First-principles data

* 2H-CuAlO2 (P63/mmc), Sb substituting for Cu, 1 in 8: r2SCAN (remark: doubtful: the moment doesn't fit the electron count, so bands are partly filled on this k-mesh) net spin moment of the cell 0.877 μB, largest spin moment on one atom 0.157 μB
* YTaO4 (I41md): GW (G₀W₀@PBEsol) calculated band gap 4.88 eV; vs lab value: YTaO4 (phase not stated): optical gap 5.0 eV (luminescence excitation spectrum)
* Pd2CuSn4 (R-3m): SOGGA (remark: doubtful: it includes the strain energy of another functional's geometry) energy of formation -0.37 eV/atom
* Gd2ZrO5 (Cmcm): PBEsol lattice constant a 4.110 Å, lattice constant b 11.34 Å, lattice constant c 10.89 Å, density 6.352 g/cm³, mean distance to the nearest neighbour 2.128 Å, shortest distance between two atoms 2.025 Å
* Ba2CaRuO6 (I4/m), point defect S_{O} (site 2 of 2), substituted fraction x = 1/18: PBEsol+DMFT (remark: not the ground state) largest lasting moment of a d shell in the paramagnet 1.970 μB, largest instantaneous moment of a d shell 2.393 μB
* Ir2In3(0001) slab (P-3m1), 11.0 Å thick film: WC (remark: doubtful: it includes the strain energy of another functional's geometry) surface energy 1.12 J/m2
* SrCa2Al (P4/mmm), (110) surface, 5.3 Å film: LDA surface energy 0.72 J/m2
* Sr2Pd3ZnSi4 (P-4m2): WC density of states within about 0.4 eV of the Fermi level 0.410 states/eV per atom
* CsAuH3 (I4/mmm), Ba substituting for Cs, 1 in 6: PBEsol substitution energy -0.43 eV
* Ba3Se2Po (P-3m1), neutral H interstitial, 24-atom cell, from the pure elements: PBEsol defect formation energy 1.38 eV
* Ag4AuSnSb2 (P-4m2): PET-MAD-S 1.6 (machine-learned potential) volume 20.7 Å³/atom
* C-type Lu2Si2O7: r2SCAN mean distance from Si to its 4 nearest neighbours 1.630 Å
* BaCaZn, slab cut parallel to the (100) plane, slab thickness of about 14 Å, surface indexed in the ordered cell: HSE06 work function 2.73 eV
* Ag3CuZn12 (P4/mmm), point defect Cd_{Zn} (site 2 of 5), x_Cd = 8.33%: HSE06 density of states within about 0.4 eV of the Fermi level 0.241 states/eV per atom
* WOF3 (Cmcm), ultrathin sheet, layer count 2: rVV10 cleavage energy 0.42 J/m2
* Hf2S(11-20) slab (P-3m1), 6.8 Å thick film: HSE06 calculated band gap 0.00 eV
* NbRuAu (Cmcm): r2SCAN lattice constant a 3.088 Å, lattice constant b 14.45 Å, lattice constant c 4.390 Å, density 13.26 g/cm³, mean distance to the nearest neighbour 2.715 Å, shortest distance between two atoms 2.692 Å
* CsCuZnSe2 (Cmme), neutral Se-on-Cu antisite, 30-atom cell: r2SCANh (remark: doubtful: a hybrid seldom loses a moment, so this one has probably kept a false state from its start) calculated widest gap near the Fermi level 2.477 eV, calculated gap between filled and empty levels 0.000 eV, net spin moment of the cell 0.000 μB, largest spin moment on one atom 0.000 μB
* VW4O12 (I4/mmm), neutral B interstitial, 34-atom cell, from the pure elements: r2SCAN+D3(BJ) (remark: doubtful: it includes the strain energy of another functional's geometry) defect formation energy 5.24 eV
* ordered In0.75Al0.25N (Pmm2): PBEsol calculated widest gap near the Fermi level 0.239 eV, calculated gap between filled and empty levels 0.239 eV
* TiV7O16 (P1): r2SCAN mean distance from V to its 6 nearest neighbours 1.934 Å
* Sr2Al3 (Cmcm): r2SCAN density of states within about 0.4 eV of the Fermi level 0.592 states/eV per atom
* ordered MnAs0.5Sb0.5 (P-6m2), point defect Bi_{Sb}, x_Bi = 16.7%: PBEsol+DMFT largest lasting moment of a d shell in the paramagnet 2.730 μB, largest instantaneous moment of a d shell 3.065 μB
* MnCo3 (R-3m), (0001) surface, 9.9 Å film: PBEsol (remark: doubtful: the cells may be in different spin or electronic states, so their differences needn't come from the stated change) surface energy 3.03 J/m2